{"compound": "Rb4Fe3Cl12", "space_group": "I4/mmm", "method": "r²SCAN+U+rVV10 fit to orders, mean field", "Néel temperature in the mean-field approximation from a fit to the energies of magnetic configurations [K]": 598}
{"compound": "hexagonal KZnSb", "space_group": "No. 194", "method": "r²SCAN+rVV10", "modulus of rigidity [GPa]": 22, "Young's modulus E [GPa]": 54}